Within HSE06, a Sn substitutional on Si in α-quartz O2Si (charge -1, spin 1/2, about C1 symmetry, nucleus: O with 1 Si at 1.57 Å and 1 Sn at 1.99 Å, 1.99 Å from the atom with the most spin) (remark: a lower, rearranged state exists) is found to have a ¹⁷O principal hyperfine coupling constant (smallest in magnitude) of -40.4 MHz, an intermediate-magnitude principal value of the ¹⁷O hyperfine tensor of -40.5 MHz, an oxygen-17 hyperfine interaction tensor eigenvalue farthest from zero of -49.3 MHz and a core correction A1c to the ¹⁷O Fermi-contact hyperfine coupling of 1.20 MHz.